Calculated properties

compound & space group & case & theory & remark & result \\
\hline
bixbyite Y2O3 & - & O_i–Hf_Y center & HSE06 hybrid DFT & - & metastable (+1/0) charge transition level above the VBM 2.31 eV; metastable (+1/0) charge transition level below the CBM 3.35 eV; metastable (0/−1) charge transition level above the VBM 1.38 eV; metastable (0/−1) charge transition level below the CBM 4.28 eV \\
V4SrO8 & C2/m, No. 12 & - & r2SCAN meta-GGA & - & enthalpy of formation -2.74 eV/atom \\
Cu2ZnSn0.25Ge0.75S4 & I-4, No. 82 & random mixed crystal & HSE06 hybrid DFT & - & bandgap calculated with spin–orbit coupling (SOC) 1.71 eV; calculated bowing constant of the band gap 0.21 eV \\
BiInPd2Ti2 & I-42d, No. 122 & (101) face, top layer Pd, then TiBi, Pd and TiIn, from the bulk band edges & HSE06 hybrid DFT & - & ionisation energy 4.36 eV \\
LaRu4P12 & Im-3 & (100) surface, ending in LaP4 over 4 P and, on the other side, ending in 4 P over 4 Ru & r2SCAN meta-GGA & - & avg. surface energy γ_s 1.37 J/m²; half the trace of the mean surface stress tensor (tensile positive) 0.0 N/m \\
Sr2BiV3O11 & P-1 & (100) surface, ending in half a plane of O over O, half a plane of O and V, from the bulk band edges & HSE06 hybrid DFT & - & ionisation energy 7.93 eV \\
Al2Se3 & Cc & N on Se's site, site 4a at 0.36 0.41 0.12, in the growth that favours it most & r²SCAN with HSE06 band edges & further charges may be stable & defect formation energy E^f for a mid-gap Fermi level 0.81 eV \\
rhombohedral BiI3 & R-3 & interstitial Li & r²SCAN+rVV10 with HSE06 band edges & further charges may be stable & PL band width W(300 K) for hole capture by the 0 state 0.45 eV \\
La4Ge3 & I-43d, No. 220 & (100) face, top layer Ge, then 2 La & r2SCAN meta-GGA & - & work function φ 3.63 eV \\
Cu2SiSeS2 & Imm2, No. 44 & F_Se & r²SCAN with HSE06 band edges & - & E_ZPL (hole capture, initial charge 0) 0.89 eV; lattice reorganization energy λ (h⁺ capture, initial q = 0) 0.17 eV; mean phonon energy E_ph for capture of a hole by the 0 charge state 29 meV; lower bound on the HR factor for hole capture at charge 0 5.9; classical hole capture barrier from the configuration coordinate diagram (initial charge 0) 0.77 eV; luminescence band maximum for radiative capture of a hole by the defect with charge 0 0.72 eV \\
Ca4GeN4 & P21/c & (001) surface, ending in Ca over N & r2SCAN meta-GGA & - & Δz of surface Ca (positive away from the slab center) -0.21 angstrom \\
CaCu5-type Cu5Sr & P6/mmm, No. 191 & neutral V_Cu, 2c position, (x, y, z) = (1/3, 2/3, 0), copper-rich regime & r2SCAN meta-GGA & - & ΔE_f 0.69 eV \\
Mo3BaO10 & P21/c, No. 14 & Cl_O, on the 4e position, fractional coordinates 0.43, 0.64, 0.92 & r²SCAN with HSE06 band edges & further charges may be stable & E_ZPL (hole capture, initial charge 0) 3.16 eV; lattice reorganization energy λ (h⁺ capture, initial q = 0) 0.87 eV; mean phonon energy E_ph for capture of a hole by the 0 charge state 71 meV; lower bound on the HR factor for hole capture at charge 0 12.2; classical hole capture barrier from the configuration coordinate diagram (initial charge 0) 1.51 eV; luminescence band maximum for radiative capture of a hole by the defect with charge 0 2.29 eV \\
2H-MoS2 & P63/mmc, No. 194 & N_S–C_S center & HSE06 hybrid DFT & shallow levels aren't counted & most favorable charge state for all E_F from VBM to CBM -1 e \\
Zr3Sn2Se8 & C2/m & Al on Zr's site, site 2a at 0 0 0, in the growth that favours it most & r²SCAN+rVV10 with HSE06 band edges & - & E_form at the VBM (q = 0) 0.61 eV; E_form at the VBM (q = -1) 0.61 eV \\
β-Sr2SiO4 & - & Fe_Sr, on the 4e position, fractional coordinates 0.31, 0.16, 0.08 & HSE06 hybrid DFT & - & (−1/−2) charge transition level above the VBM 5.92 eV; (−1/−2) charge transition level below the CBM 0.42 eV \\